Computed values

HSE06 (relaxed in HSE06) run on interstitial hydrogen in amorphous Ga2O3, 180-atom cell, configuration 5 (remark: a learned potential made the glass; the activation energy is too high, to judge by measurements) finished: long-range migration barrier from the lowest-energy site, charge state +1 = 1.42 eV
TASK run on extra O atom at an interstitial site near the amorphous Al2O3/amorphous InGaZnO4 interface, distance to interface 1 = 2.3 Å, in a-InGaZnO4, CN(O) = 2 at q = +2, CN(Ga) = 2 and CN(Zn) = 1 at q = -2 (remark: one site in one model; one charge is only metastable; the glass itself may hold the carrier; includes a wider rearrangement of the stack; the same calculation in HSE06 missed its lab check) finished: +2/+1 trap level above the valence band edge of amorphous InGaZnO4 = -0.16 eV
PBE0-D3(BJ) run on gaseous Zn(OSiMe3)2 finished: dipole moment μ = 0.96 D, HOMO level = -7.66 eV, theoretical ε_LUMO − ε_HOMO = 6.70 eV, zero-point vibrational correction = 604.1 kJ mol⁻¹, standard entropy S° at 298 K = 610 J/(mol K), harmonic ν̃ of the most intense IR band = 994 cm^-1
rev-vdW-DF2 run on decomposition of surface-bound MoO2I to surface-bound MoOI and O on Mo(110) already carrying 6.2 O adatoms per nm², surface cell area 1.12 nm² (remark: this method puts whole depositions too far uphill; the layer rearranges into a higher form than its reference, and a lower one may exist) finished: reaction energy at infinite separation of the adsorbed species = -0.67 eV
transition-state theory with Eckart tunneling on PBE0-D3(BJ)//ωB97X-D3(BJ) run on gas-phase reaction SiCl3(CH2CH2CH3) + SiH(NH2)3 → SiHCl2(CH2CH2CH3) + SiCl(NH2)3, second reactant: a molecular model of a hydride on nitride; surface modeled: silicon nitride (remark: not checked against measurements) finished: log₁₀[k∞(100 °C)/(cm³ molec⁻¹ s⁻¹)] = -32.3, log₁₀[k∞(200 °C)/(cm³ molec⁻¹ s⁻¹)] = -28.9, log₁₀[k∞(300 °C)/(cm³ molec⁻¹ s⁻¹)] = -26.6, log₁₀[k∞(400 °C)/(cm³ molec⁻¹ s⁻¹)] = -25.0
harmonic transition-state theory on r2SCAN+rVV10//rev-vdW-DF2 run on surface reaction CH3NC(ads) + O(ads) → CH2NC(ads) + OH(ads) on Cu(111) (remark: the same calculation in rev-vdW-DF2 missed its lab check on barriers) finished: log10 of the forward rate constant in s⁻¹ at 200 °C, per site at unit coverages = 7.0, log10 of the forward rate constant in s⁻¹ at 300 °C, per site at unit coverages = 7.9, log10 of the forward rate constant in s⁻¹ at 400 °C, per site at unit coverages = 8.5, 300 °C reverse rate constant per site at unit coverages, log10(k/s⁻¹) = 9.9
PBE0-D3(BJ)//ωB97X-D3(BJ) run on the gas-phase dissociation AuCl(N2) → AuCl + N2 (remark: not checked against measurements) finished: energy required to break the bond at T = 0 K = 1.29 eV
RPBE + transition-state theory with r2SCAN vibrations run on YSi in No. 63, point defect Si_i (remark: the same calculation in r2SCAN missed its lab check on diffusion in compounds; a lower path may exist) finished: log10 of the defect diffusion coefficient along the c axis in cm²/s at 300 °C = -8.9
rev-vdW-DF2//r2SCAN+rVV10 run on amorphous SiO2 with 4.1 OH/nm², reaction O-H* + O-AlCl2* → (O)2AlCl* + HCl (later ligand exchange; following O-H* + AlCl3 → O-AlCl2* + HCl; the grafted Al is bonded to one O and one OH of the surface), 1.45 nm² surface cell (remark: not checked against measurements; one patch of a glass that a learned potential made; other bonds change too) finished: reaction energy ΔEr to the isolated products = 1.70 eV, ΔE_rxn (adsorbed products, before desorption) = 0.91 eV, desorption energy of the gaseous product = 0.80 eV
RPBE on rescaled r2SCAN geometries run on MoSi2 in No. 139, freestanding 0.78 nm (001) film, 6 atomic planes, both sides ending in Si 1.29 Å above the adjacent Mo plane as cut, ordered F overlayer adsorbed on the upper side at 9.7 atoms nm⁻², current in the [010] direction at 300 K (remark: not checked against measurements) finished: ballistic-limit G/W (chemical potential shift Δμ = -0.2 eV) = 5.19 G₀/nm, ballistic-limit G/W (chemical potential shift Δμ = -0.1 eV) = 5.18 G₀/nm, ballistic-limit G/W (chemical potential shift Δμ = +0.1 eV) = 7.85 G₀/nm, ballistic-limit G/W (chemical potential shift Δμ = +0.2 eV) = 5.81 G₀/nm
optB88-vdW//rev-vdW-DF2 run on the reaction SiC* → C* + Si* on Al/Sc-terminated Al3Sc(111) (remark: the same calculation in rev-vdW-DF2 missed its lab check) finished: activation energy (Ea) relative to the adsorbed reactant state = 0.57 eV
r2SCAN + T-matrix and Boltzmann transport run on zinc-blende AlP in F-43m, interstitial O, neutral, 1e20 defects/cm³ (remark: this method missed its lab check; rough, as an atom is too loosely held to be harmonic; its structure depends on the supercell's size) finished: mean phonon-defect scattering rate at 1 THz (force-constant perturbation only) = 5.4 ns⁻¹, mean phonon-defect scattering rate at 1.5 THz (force-constant perturbation only) = 1.6 ns⁻¹, mean phonon-defect scattering rate at 2 THz (force-constant perturbation only) = 9.1 ns⁻¹, mean phonon-defect scattering rate at 3 THz (force-constant perturbation only) = 39 ns⁻¹, mean phonon-defect scattering rate at 4 THz (force-constant perturbation only) = 68 ns⁻¹, mean phonon-defect scattering rate at 6 THz (force-constant perturbation only) = 41 ns⁻¹